{"compound": "pristine TiN(100)", "system": "surface N atom (bonded to 5 Ti, and to Al of the adsorbate; level with the adsorbate-free surface's top heavy atom) beside the adsorbed product of the step AlMe3 → AlMe2* + Me*, at a coverage of 0.86/nm²", "method": "r2SCAN+rVV10", "remark": "the program warned about the relaxation's electronic state; the product may have lower forms", "shortest N-Ti bond distance [angstrom]": 2.10, "longest N–Ti bond length [angstrom]": 2.24, "N–Al(ads) bond length [angstrom]": 1.92}